DFT results

Q: What does DFT-HSE06 give for F on O's site next to Mg on Hf's site in monoclinic HfO2 in P21/c (charge 0, spin 1/2, on the O site with 3 Hf at a mean 2.08 Å, about C1 symmetry, nucleus: Hf with 7 O at 2.03 to 2.22 Å, 2.17 Å from the atom with the most spin) (remark: this charge is never the stable one; the isotropic part lacks core polarization)?
A: The isotropic component of the ¹⁷⁷Hf hyperfine tensor is -19.1 MHz and the ¹⁷⁷Hf dipolar HFC A_dip (A∥ = A_iso + 2A_dip) is -0.83 MHz.